First-principles data

Crystal	Case	Theory	Remark	Initial-state Mg 2p binding-energy shift from the perfect crystal (mean over 2 atoms 1.5 Å from the defect's centre) [eV]	Initial-state Mg 2p binding-energy shift from the perfect crystal (mean over 2 atoms 2.5 Å from the defect's centre) [eV]	Initial-state Mg 2p binding-energy shift from the perfect crystal (mean over 2 atoms 2.7 Å from the defect's centre) [eV]	Initial-state Mg 2p binding-energy shift from the perfect crystal (mean over 4 atoms 3.5 Å from the defect's centre) [eV]
rock-salt MgO	pair made of fluorine at the oxygen position and fluorine at the oxygen position, defect charge of 0	DFT (r2SCAN)	such values missed their lab check, which had only other elements; the frozen core may make Mg's shifts 10 to 20% too large	-0.29	0.30	0.28	0.09